Computed values

## MgW2O6 (#31)
r2SCAN+U results
V/N: 11.6 Å³/atom

## Ta2TcC2 (#129)
r2SCAN results
V/N: 11.9 Å³/atom